Simulation summary

densified amorphous SiO2, reaction Si-O + H2 → Si-H + H-O of one molecule with one Si-O bond, at one 1.65 Å bond picked for a low product, with the attacked Si bonded to 4 O, and the leaving O to 2 Si at an angle of 124° to the bond, at the transition state; r2SCAN+rVV10 (remark: the glass is a bond-switching model); imaginary-mode wavenumber with the rest of the host held rigid 1041 cm^-1; r(Si_attacked–O_leaving) 1.96 Å; Si–H attack distance (target atom to the attacking atom of the molecule) 1.67 Å; distance between the attacking H of the molecule and the transferred H 0.97 Å; r(leaving O···transferred H) 1.24 Å
glassy Si2N2O, reaction Si-O + H2S → Si-SH + H-O of one molecule with one Si-O bond, at the transition state for one 1.63 Å bond selected for low TS energy, attacked Si coordinated to 3 O and 1 N, leaving O to 2 Si at 122° to that bond; r2SCAN+rVV10 (remark: a learned potential made the glass; the attacked bond doesn't fully break); imaginary-mode wavenumber with the rest of the host held rigid 1102 cm^-1; r(Si_attacked–O_leaving) 1.82 Å; interatomic distance from the attacked Si center to the S of the reacting molecule 2.31 Å; S(molecule)–H(transferred) distance 1.60 Å; r(leaving O···transferred H) 1.27 Å
amorphous CaMgSi2O6, reaction Ca-O + NH3 → Ca-NH2 + H-O of one molecule with one Ca-O bond, at one 2.36 Å bond picked as typical, with the attacked Ca bonded to 6 O, and the leaving O to 1 Si, 1 Mg and 1 Ca at angles of 104° and 129° to the bond, at the transition state; r2SCAN+rVV10 (remark: a learned potential made the glass; other bonds change too; the attacked bond doesn't fully break); imaginary-mode wavenumber with the rest of the host held rigid 107 cm^-1; r(Ca_attacked–O_leaving) 2.59 Å; interatomic distance from the attacked Ca center to the N of the reacting molecule 2.41 Å; N(molecule)–H(transferred) distance 1.96 Å; r(leaving O···transferred H) 1.04 Å
glassy ZnSnO3, reaction Zn-O + H2 → Zn-H + H-O of one molecule with one Zn-O bond, at one 2.07 Å bond picked for a low transition state, with the attacked Zn bonded to 4 O, and the leaving O to 3 Zn and 1 Sn at angles of 97°, 111° and 125° to the bond, at the transition state; r2SCAN+rVV10 (remark: a learned potential made the glass; reducing the cations instead may be far more favourable); imaginary-mode wavenumber with the rest of the host held rigid 221 cm^-1; r(Zn_attacked–O_leaving) 3.26 Å; Zn–H attack distance (target atom to the attacking atom of the molecule) 1.84 Å; distance between the attacking H of the molecule and the transferred H 0.90 Å; r(leaving O···transferred H) 1.35 Å
amorphous hydrogenated silicon carbide (a-SiC:H) containing 42 at.% hydrogen (Si40C44H60 model), reaction Si-H + H2S → Si-SH + H2 of one molecule with one Si-H bond, at one 1.48 Å bond picked as typical, with the attacked Si bonded to 1 H, 1 C and 2 Si, and the leaving H to 1 Si, at the transition state; r2SCAN+rVV10 (remark: the glass is a bond-switching model); imaginary-mode wavenumber with the rest of the host held rigid 66 cm^-1; r(Si_attacked–H_leaving) 2.83 Å; interatomic distance from the attacked Si center to the S of the reacting molecule 3.29 Å; S(molecule)–H(transferred) distance 2.47 Å; separation between the leaving and transferred hydrogen atoms 0.75 Å